DFT results

Mg6Rh2Pd [P-3m1, No. 164], Zn_Mg (next to 3 Mg, 1 Pd and 3 Rh), 1 out of 24 by hybrid DFT (HSE06) -> substitution energy E_sub -0.12 eV